Simulation summary

With RPBE//r2SCAN+rVV10, we obtain for the reaction Et2S → C2H5S* + C2H5* (Et2S = diethyl sulfide) on bare Mo(110) (1.12 nm² cell) (remark: not checked against measurements) a reaction energy with the products still adsorbed, referenced to the separated reactants of -1.93 eV.
Calculations on the gas-phase reaction AsH2(hmds) → AsH2 + hmds (hmds: bis(trimethylsilyl)amido) with a collision-limit estimate on CCSD(T)//PBE0-D3(BJ) (remark: not checked against measurements) yield a log10 of the upper limit to the high-pressure-limit rate constant (s⁻¹) at 200 °C of -12.2, a log10 of the upper limit to the high-pressure-limit rate constant (s⁻¹) at 300 °C of -6.7 and a log10 of the upper limit to the high-pressure-limit rate constant (s⁻¹) at 400 °C of -2.9.
Calculations on Ru in place of one Al atom 2.3 Å below the Al-terminated θ-CuAl2(001) surface with rev-vdW-DF2 (remark: this method missed its lab check on pure metals) yield a formation energy of substitutional Ru on the Al site (referenced to the elemental solids) of -0.04 eV and a seg. energy (ref. like site at depth 4.7 Å, negative favors this site) of 0.05 eV.
Calculations on an O atom (bonded to 2 Ga and 2 Zn at 1.84 to 2.24 Å) in amorphous InGaZnO4 (cooled at 270 K/ps) (defect-free, quenched sample 3) with LAK on r2SCAN geometries (remark: such values missed their lab check; a learned potential made the glass) yield a nuclear quadrupole coupling constant C_Q of ¹⁷O of -2.85 MHz.
Calculations on the reaction Ru(PhEt)(Et-chd) → Ru(PhEt)* + Et-chd* (Ru(PhEt)(Et-chd) = (1-ethyl-1,4-cyclohexadiene)(ethylbenzene)ruthenium) at a full inhibitor layer of butanethiol (bound by BuSH → C4H9S* + ½ H2; 5.7 per nm²), less one molecule per cell, on clean Ru(0001) (1.57 nm² slab cell, gas phase at 10 Pa) with transition-state theory on optB88-vdW//r2SCAN+rVV10 (remark: not checked against measurements; from a constrained structure, not a true saddle; the final products' energy is unknown; with estimated vibrations) yield a log10 of the net rate per site in s⁻¹ at 150 °C, ignoring competing reactions of -51.3, a log10 of the net rate per site in s⁻¹ at 250 °C, ignoring competing reactions of -41.5 and a log10 of the net rate per site in s⁻¹ at 350 °C, ignoring competing reactions of -34.9.
Calculations on inward diffusion of O at the Al-terminated γ-TiAl(110) surface (indices of the four-atom cell, 1.5 O atoms/nm², from its most stable site on the surface to that up to 2.15 Å deep) with r2SCAN+rVV10 + harmonic transition-state theory on rescaled rev-vdW-DF2 geometries and vibrations (remark: not checked against measurements; the slab may have a lower magnetic state) yield a base-10 logarithm of the rate constant in s⁻¹ at 200 °C of -6.6, a base-10 logarithm of the rate constant in s⁻¹ at 300 °C of -3.2 and a base-10 logarithm of the rate constant in s⁻¹ at 400 °C of -0.8.
With LAK on r2SCAN geometries, we obtain for a Zn atom (with a share of the trapped electrons; neighbours O at 1.96, 1.98 and 2.01 Å; nearest metal Zn at 2.39 Å; 6.14 Å from the defect) at interstitial H (charge -1; as a hydroxyl; nearest metals Zn at 2.3 Å, Zn at 2.4 Å, Zn at 2.8 Å, Zn at 2.8 Å and In at 2.8 Å) in amorphous In-Ga-Zn oxide (In:Ga:Zn = 5:1:6) (remark: such values missed their lab check; a learned potential made the glass; it may ionize in a larger cell; metals trap two of the electrons, and in HSE06 such forms are almost never as stable as charge +1; includes a lasting rearrangement of the glass) an electric quadrupole interaction constant C_Q(⁶⁷Zn) of 11.3 MHz and an EFG tensor asymmetry of 0.52.
Calculations on a C atom (in C6H15InN; bonded to 2 H, C and In) of reacted (3-dimethylaminopropyl)dimethylindium (split into C6H15InN (on Cu) and CH3 (on Cu)) on clean Cu(111) (coverage = 1.14/nm2) with r2SCAN+rVV10 (remark: other products may be lower) yield a d_C-H of 1.10 Å, a carbon–carbon bond length of 1.52 Å, a d_C-In of 2.23 Å and a height above the topmost non-hydrogen atom of the adsorbate-free surface of 3.6 Å.